Formula; System; Method; Remark; Result
(111) surface of TiN with a full oxygen overlayer where the next nitrogen layer would lie and hydrogen on every third oxygen atom; Ta atom (bonded to H and 5 Cl) of intact adsorbed TaCl5, adsorbed at a surface density of 1.08 × 10¹⁴ per cm²; RPBE ΔSCF on r2SCAN+rVV10 geometries; "not checked against measurements; an idealized termination; a bond of the surface opens; less sure for a transition metal in a compound"; E_B(Ta 4f7/2) + Φ(adsorbate-free surface) − E_B(Ta 4f7/2 of Ta bonded to 5 Cl in gas-phase TaCl5) -4.94 eV
bare θ-TaN(0001), ending in Ta; "surface Ta atom (bonded to H and 3 N; level with the adsorbate-free surface's top heavy atom) beside reacted EtOH (split into C2H5O (on Ta) and H (on Ta)), coverage 1.12 per nm²"; RPBE ΔSCF on r2SCAN+rVV10 geometries; "its lab check passed, but had no case like this; the surface is metastable, as it has a lower form; other products may be lower"; Ta 4f7/2 CLS relative to the substrate component -0.81 eV
bare (110)-oriented tantalum surface; "Ta atom (in Cl3Ta; bonded to 3 Cl, and to 4 Ta of the surface) of reacted TaCl5 (split into Cl3Ta (on Ta) and 2 × Cl (on Ta)), adsorbed at a surface density of 0.81 × 10¹⁴ per cm²"; RPBE ΔSCF on r2SCAN+rVV10 geometries; "not checked against measurements; other products may be lower; less sure for a transition metal in a compound"; E_B(Ta 4f7/2) + Φ(adsorbate-free surface) − E_B(Ta 4f7/2 of Ta bonded to 5 Cl in gas-phase TaCl5) -5.83 eV